DFT results

PtGeS2Se (C2/m) / r²SCAN+rVV10 / average bond length from Pt to its 4 closest atoms: 2.380 angstrom